Computed values

With r²SCAN, we obtain for Ag2Zn7Ga2 [No. 12] an ε2^inter(0.5 eV) of 108, an ε2^inter(0.75 eV) of 77, an ε2^inter(1 eV) of 60, an ε2^inter(1.25 eV) of 44, an ε2^inter(1.5 eV) of 36 and an ε2^inter(2 eV) of 25.